* m-hafnium(IV) oxide, cadmium-for-hafnium substitution (Cd$_{\mathrm{Hf}}$), N↑ − N↓ equivalent to 2 μB at q = +2 and 1 μB at q = +1: r2SCAN (remark: the same atoms are lower as another defect; one charge would lose its carrier to a band; depends on the cell's size; such energies were too low in their lab check) E$_{em}$ for electron capture at q = +2 (vertical, if radiative) 4.47 eV